At the RPBE on r2SCAN+rVV10 geometries level, the short-circuited Fe/KNbO3/Fe heterostructure (tetragonal P4mm film, all layers (001)-oriented) (ferroelectric thickness 17 cation layers, NbO2 terminal planes, bcc iron contacts strained to match the film, ideally abrupt interfaces, one domain) (remark: the same calculation in HSE06 missed its lab check; sensitive to the k-mesh; carriers spilled into the film in r2SCAN+rVV10, so barriers and fields reflect a pinned band edge, not the interface) shows a Schottky barrier for electrons Φ_Bn (P away from the contact) of 0.25 eV, an electron SBH at the interface on the head side of the polarization vector of -0.42 eV, a depth of the valence-band maximum below the electrode Fermi level (P away from the interface) of 1.38 eV and a Φ_p (P pointing toward the interface) of 2.05 eV.
According to PBEsol on r2SCAN+rVV10 geometries, a shorted FeCAP made of (001)-oriented Pca21 Hf0.5Zr0.5O2 and W(110) electrodes (8 cation planes thick, ordered alloy, bcc W strained to fit the film, abrupt single-domain model, polarization counted from cubic fluorite, with Sr in place of all the outermost cations and 1 O removed for each outermost cation at its top interface, polarized toward the top interface) (remark: the same calculation in HSE06 missed its lab check; the film became distorted at an interface) has a Schottky barrier for electrons Φ_Bn (P away from the contact) of 1.61 eV, an electron SBH at the interface on the head side of the polarization vector of 2.29 eV, a depth of the valence-band maximum below the electrode Fermi level (P away from the interface) of 2.47 eV and a Φ_p (P pointing toward the interface) of 1.79 eV.